A neutral O vacancy in K2ZrSi3O9 [P63/m] was studied in HSE06, where its ΔM_tot per vacancy equals 0.00 Bohr magnetons. Within r²SCAN+rVV10, columbite-type CdV₂O₆ is found to have an E_f of -2.33 eV atom⁻¹.